Computed values

formula; space group; functional; remark; formation energy [eV per atom]; experimental value
Ta₂WGe₂Si₄; C222; PET-MAD-S 1.6 (machine-learned potential); -; -0.26; -
AlB2-type VB2; P6/mmm; RPA@r2SCAN; -; -0.72; formation enthalpy = -203.9 kJ/mol (hexagonal)
IrCuZnAl; I-4m2; r2SCAN; -; -0.43; -
YIrAl₂; Cmcm; LAK; doubtful: it includes the strain energy of another functional's geometry; -0.97; -
Na2PdS2; Immm; r2SCAN+D3(BJ); -; -1.05; -
MnZnSi; P4/nmm; r2SCAN-L; "not the ground state; doubtful: it includes the strain energy of another functional's geometry"; -0.14; -
Cs3RbNa2As2; P3m1; PBEsol; -; -0.34; -
Cs₂NaWF₆; Fm-3m; PBEsol; -; -2.37; -
ScRh₂Cu; P4/mmm; r2SCAN+rVV10; -; -0.56; -
BaSr₂CdTe₄; P2/m; PBEsol+D3(BJ); doubtful: it includes the strain energy of another functional's geometry; -1.26; -
Ti₂AgAl₃; Cmmm; TPSS; doubtful: it includes the strain energy of another functional's geometry; -0.35; -
Y2Si3; Fdd2; PBEsol; -; -0.72; -
Ba₃Au₂Zn₂As₄; P-3m1; PBEsol; -; -0.79; -
ordered In₀.₇₅Ga₀.₂₅Te₀.₂₅Se₀.₇₅; Pm; r2SCAN+D3(BJ); doubtful: it includes the strain energy of another functional's geometry; -0.54; -
Nb₅VCN₅; P3m1; HSE06; doubtful: it includes the strain energy of another functional's geometry; -1.08; -
Tl₂PbI₂Cl₂; Cm; HSE06; -; -0.95; -